| crystal | space group | theory | result |
|---|---|---|---|
| monoclinic C13H17NO4S | P2_1 | r2SCAN+rVV10 | energy above hull 227 meV/atom; cohesive energy 4.65 eV/atom; density 1.46 g/cm³ |
| Sr5Mo2P7 | P-1 | r2SCAN+rVV10 | electrons per atom (filled shells, Mo 4d) 5.2; band centre from the valence band top (filled shells, Mo 4d) -2.80 eV; electrons per atom (filled shells, P 3p) 4.2; band centre from the valence band top (filled shells, P 3p) -2.01 eV |
| Zr2AgGa2 | P4/mbm | DFT-r2SCAN | interband ε2 (3 eV) 13; interband ε2 (5 eV) 8.7 |
| Mg3Au4In7 | C2/m | DFT-r2SCAN | bulk modulus 59 GPa |
| orthorhombic intermetallic Mg2NiIn3 | Cmcm | DFT-r2SCAN | volume 21.5 Å³/atom |
| tetragonal MgHfSb (magnesium hafnium antimonide) | P4/nmm | DFT-r2SCAN | plasma frequency 3.18 eV; rms Fermi velocity 6.14 ×10⁵ m/s; resistivity times mean free path 30.8 ×10⁻¹⁶ Ω m²; lowest plasma frequency 1.12 eV; highest plasma frequency 3.82 eV; resistivity times mean free path along best axis 21.6 ×10⁻¹⁶ Ω m² |
| Ni3Te4 | Fd-3m | DFT-r2SCAN | energy of formation -0.22 eV/atom |
| Au5Ga | Cmmm | DFT-r2SCAN | states at the Fermi level per eV per atom of its element (Au 5d) 0.094; states at the Fermi level per eV per atom of its element (Ga 4s) 0.13; states at the Fermi level per eV per atom of its element (Ga 4p) 0.42 |